PBE+D3 gives Mg1 Se5 Zn4 (R3m) a volume per atom of 23.9 A^3/atom.

DFT-PBEsol gives TiCrAlC (P3m1) a volume per atom of 12.1 A^3/atom.

GFN1-xTB (tight binding) gives C3 Ge1 Si2 (P63mc) a volume per atom of 11.6 A^3/atom.

DFT-PBEsol gives Mg1 O2 Zn1 (Pmm2) (chemically ordered, P-4m2) a volume per atom of 11.8 A^3/atom.

PET-MAD-S 1.6 (machine-learned potential) gives Al2Ga2PSb3 (Amm2) (at 1 GPa) a volume per atom of 26.4 A^3/atom.

PBE+U predicts that Ba1 F6 Fe1 Na1 (P-31c) has a volume per atom of 16.9 A^3/atom.

DFT-PBE gives As1 Cu1 Zn1 (F-43m) (-2% equibiaxial strain in (001)) a volume per atom of 17.3 A^3/atom.

PBE+U gives SrMn3O7 (Pmmn) a volume per atom of 13.8 A^3/atom.